interstitial N near the interface of SiO2 on Si3N4 (1.2 Å into the amorphous SiO2 from interface 1, bonded to 1 N at charge +3, bonded to 3 Si at charge -3) was studied in DFT (r2SCAN) (remark: one site in one model; one charge is only metastable; its rebonding leaves an atom further out short of a bond; the defect moves or rebonds away from this site; not converged with the cell's size; its depth differs with its charge; the same calculation in HSE06 missed its lab check), where its thermodynamic charge-state transition energy (+2/+1) measured from the valence band top of amorphous Si<sub>3</sub>N<sub>4</sub> equals -0.22 eV.
Within hybrid DFT (HSE06), interstitial hydrogen near the interface between amorphous Al<sub>2</sub>O<sub>3</sub> and the underlying amorphous Si<sub>3</sub>N<sub>4</sub> (3.8 Å into the amorphous Si3N4 from interface 2, bonded to 1 N at charge +1, bonded to 1 Si at charge -1) (remark: one site in one model; a metastable level; its rebonding leaves an atom further out short of a bond; the H stays a proton, with its electrons on the stack's own atoms; this method missed its lab check) is found to have a thermodynamic charge-state transition energy (+1/0) measured from the valence band top of amorphous Si<sub>3</sub>N<sub>4</sub> of 3.26 eV, a (+1/0) charge transition level below the CBM of amorphous Si<sub>3</sub>N<sub>4</sub> of 1.18 eV, a thermodynamic charge-state transition energy (+1/0) measured from the valence band top of amorphous Al<sub>2</sub>O<sub>3</sub> of 5.39 eV and a (+1/0) charge transition level below the CBM of amorphous Al<sub>2</sub>O<sub>3</sub> of 0.05 eV.